Calculated properties

(100)-oriented Be2CuNi surface (Fm-3m), nonmagnetic calculation by PBE -> surface energy 2.2 J/m2
Pt4H (Pm-3m) by r2SCAN+rVV10 -> density 20.45 g/cm³, cohesive energy 5.22 eV/atom, states at Fermi level 1.165 per eV per atom
ordered Ba0.75Sr0.25Al2 (P4/mmm) by r2SCAN -> volume 29 Å³/atom
Cs2B9C2N7 (Amm2) by r2SCAN -> volume 15 Å³/atom
ScCuSn (Pnma) by PBEsol -> density 6.81 g/cm³, states at Fermi level 0.53 per eV per atom
Pt3Sn on Ru/Pt(111) at 100 °C and −2% strain by RPBE -> d-band centre -2.73 eV, lowest exchange energy with the second layer 0.78 eV, CO adsorption energy -0.675 eV
beryllium-doped GaAs (10^15.5 cm⁻³) codoped with nitrogen (10^17.5 cm⁻³) and grown at T = 600 °C with anion share 0.5 by r2SCAN -> log10 of the holes per cm³ 15.50, supersaturation 1.08 eV
AgPdSrBa (F-43m) by r2SCAN+rVV10 -> volume 29 Å³/atom